DFT results

Crystal & Space group & Case & Theory & Remark & Isotropic ¹³C hyperfine coupling constant [MHz] & Anisotropic ¹³C HFC A_aniso (A∥ = A_iso + 2A_aniso) [MHz] & Integrated spin magnetization in the atom's Voronoi volume [electrons] \\
\hline
4H-SiC & - & interstitial Ag, 4H polytype, charge 0, spin 1/2, about Cs symmetry, nucleus: C with 4 Si at 1.87 to 1.96 Å and 1 Ag at 2.30 Å, 1.96 Å from the atom with the most spin, mean of 2 alike & PBEsol on HSE06 geometries & this charge is never the stable one & 24.2 & 3.17 & 0.038 \\
C & #227 & substitutional Ag impurity, charge -2, spin 1/2, about Cs symmetry, nucleus: C with 4 C at 1.52 to 1.55 Å, 2.32 Å from the atom with the most spin, mean of 2 alike & DD-PBE0 on HSE06 geometries & - & 33.2 & 3.20 & 0.027 \\